Task: estimate the r²SCAN result for silinaite (NaLiSi2O5·2H2O).
Answer: maximum phonon frequency 3644 1/cm, highest zone-centre LO frequency 3644 1/cm, mean phonon frequency 793 1/cm, TD derived from the average phonon frequency 1520 K, widest phononic band gap 1809 1/cm and zero-point vibrational energy (ZPVE) 147.4 meV per atom

Task: estimate the r²SCAN result for NiAs-type NiTe (P63/mmc).
Answer: maximum phonon frequency 201 1/cm, mean phonon frequency 123 1/cm, TD derived from the average phonon frequency 235 K, widest phononic band gap 0 1/cm, zero-point vibrational energy (ZPVE) 22.8 meV per atom and specific heat at constant volume at 298 K 0.260 J/g·K

Q: What does r²SCAN give for the strontium magnesium phosphide Sr2Mg2P3 (C2/m, monoclinic)?
A: The maximum phonon frequency is 397 1/cm, the mean phonon frequency is 203 1/cm, the TD derived from the average phonon frequency is 389 K, the widest phononic band gap is 0 1/cm, the zero-point vibrational energy (ZPVE) is 37.7 meV per atom and the specific heat at constant volume at 298 K is 0.503 J/g·K.

Q: What does r²SCAN give for tetragonal sodium alanate?
A: The maximum phonon frequency is 1821 1/cm, the mean phonon frequency is 750 1/cm, the TD derived from the average phonon frequency is 1439 K, the widest phononic band gap is 731 1/cm, the zero-point vibrational energy (ZPVE) is 139.5 meV per atom and the specific heat at constant volume at 298 K is 1.43 J/g·K.

Q: What does r2SCAN+U give for WO(PO4) (P212121)?
A: The maximum phonon frequency is 1243 1/cm, the mean phonon frequency is 484 1/cm, the TD derived from the average phonon frequency is 928 K, the widest phononic band gap is 161 1/cm, the zero-point vibrational energy (ZPVE) is 89.9 meV per atom and the specific heat at constant volume at 298 K is 0.390 J/g·K.

Task: estimate the r2SCAN+rVV10 result for WSeS (P-3m1).
Answer: maximum phonon frequency 431 1/cm, mean phonon frequency 236 1/cm, TD derived from the average phonon frequency 452 K, widest phononic band gap 0 1/cm, zero-point vibrational energy (ZPVE) 43.9 meV per atom and specific heat at constant volume at 298 K 0.225 J/g·K

Task: estimate the r2SCAN+U result for CoPt2O6 (P-31m) (remark: may be too low, without LO-TO splitting).
Answer: maximum phonon frequency 631 1/cm

Task: estimate the r²SCAN result for olivine-type CaMgGeO4.
Answer: maximum phonon frequency 834 1/cm, highest zone-centre LO frequency 834 1/cm, mean phonon frequency 379 1/cm, TD derived from the average phonon frequency 728 K, widest phononic band gap 100 1/cm and zero-point vibrational energy (ZPVE) 70.6 meV per atom

Task: estimate the r²SCAN result for β-stannous pyrophosphate (P-1, triclinic).
Answer: maximum phonon frequency 1205 1/cm, highest zone-centre LO frequency 1205 1/cm, mean phonon frequency 451 1/cm, TD derived from the average phonon frequency 865 K, widest phononic band gap 151 1/cm and zero-point vibrational energy (ZPVE) 83.8 meV per atom

Task: estimate the r²SCAN result for the yttrium silver scandium selenide YAg3Sc2Se6 (C2/m, monoclinic).
Answer: maximum phonon frequency 266 1/cm, highest zone-centre LO frequency 266 1/cm, mean phonon frequency 116 1/cm, TD derived from the average phonon frequency 223 K, widest phononic band gap 0 1/cm and zero-point vibrational energy (ZPVE) 21.6 meV per atom

Task: estimate the r²SCAN result for Co3CuN (Pm-3m).
Answer: maximum phonon frequency 697 1/cm, mean phonon frequency 284 1/cm, TD derived from the average phonon frequency 544 K, widest phononic band gap 254 1/cm, zero-point vibrational energy (ZPVE) 52.8 meV per atom and specific heat at constant volume at 298 K 0.408 J/g·K

Q: What does r²SCAN give for CrP (chromium phosphide) (Pnma, orthorhombic) (remark: may be too low, without LO-TO splitting)?
A: The maximum phonon frequency is 391 1/cm.

Task: estimate the r²SCAN result for RbBe2P3O10 (C2/c, monoclinic).
Answer: maximum phonon frequency 1307 1/cm, highest zone-centre LO frequency 1307 1/cm, mean phonon frequency 552 1/cm, TD derived from the average phonon frequency 1059 K, widest phononic band gap 58 1/cm and zero-point vibrational energy (ZPVE) 102.7 meV per atom

In experiments on Ti3Ir (Pm-3n), the Debye temperature is 238 K (A15).
Task: estimate the r²SCAN result for A15 Ti3Ir (Pm-3n).
Answer: maximum phonon frequency 324 1/cm, mean phonon frequency 169 1/cm, TD derived from the average phonon frequency 324 K, widest phononic band gap 0 1/cm, zero-point vibrational energy (ZPVE) 31.4 meV per atom and specific heat at constant volume at 298 K 0.279 J/g·K

Task: estimate the r²SCAN result for KTeF5 (potassium pentafluorotellurate) (Pbcm, orthorhombic).
Answer: maximum phonon frequency 630 1/cm and highest zone-centre LO frequency 630 1/cm

Task: estimate the r²SCAN result for chalcopyrite copper indium diselenide (I-42d, tetragonal) (remark: may be too low, without LO-TO splitting).
Answer: maximum phonon frequency 217 1/cm